[DD-PBE0] NaAgF4 [I4/mcm, No. 140], neutral sodium-on-silver antisite defect (NaAg), supercell of 24 atoms (remark: doubtful: the cell, or its vacuum, may be too small for this result): theoretical HOMO-LUMO energy gap ΔEHL = 1.421 eV
[HSE] Mg6Rh2Pt [P-3m1], Cu substituting for Rh, 1 in 8: density of states within about 0.4 eV of the Fermi energy = 0.297 states/eV per atom
[DFT-LDA] Cu2MnSiS4 [I-42m], neutral Mn vacancy, 32-atom cell, from the pure elements (remark: doubtful: it includes the strain energy of another functional's geometry): energy of formation = 1.40 eV
[HSE] YZrBi(100) [I4/mmm, No. 139], 8.5 Å thick film: work function Φ = 3.69 eV
[GGA-PBEsol] Hf3PtAl3Ge2(10-10) [P-62m, No. 189], 17.6 Å thick film: density of states within about 0.2 eV of the Fermi energy = 0.599 states/eV per atom
[PET-OMat-S+D3(BJ) (machine-learned potential)] ordered GaSe0.75S0.25 [Cm, No. 8]: volume = 23.7 Å3/atom
[HISS] Sn3Se4(001) [C2/m, No. 12], 6.2 Å thick film: theoretical E_gap = 1.93 eV
[r²SCAN] HfZr2Cr2N5 [C2/m, No. 12], neutral zirconium vacancy (VZr), supercell of 30 atoms: density of states within about 0.4 eV of the Fermi energy = 0.226 states/eV per atom, spin polarization around the Fermi energy = 5.54 %, total magnetization of the cell = 16.54 Bohr magnetons, largest atomic spin magnetic moment = 2.748 Bohr magnetons
[r²SCAN] K3CrO8 [I-42m, No. 121], neutral potassium vacancy (VK) (8-fold site), supercell of 24 atoms: largest atomic spin magnetic moment = 1.166 Bohr magnetons
[PET-OMat-S (machine-learned potential)] Ti7Nb3 [C2/m] (remark: without LO-TO splitting): top zone-centre optical mode = 220 cm⁻¹
[HSE] ordered Ba0.25Sr0.75O2 [Fmmm, No. 69]: enthalpy of formation = -1.95 eV atom⁻¹
[r²SCAN] YTa2N4 [Cmcm, No. 63], neutral carbon interstitial (C_i), supercell of 42 atoms: greatest distance moved by any host atom = 0.733 Å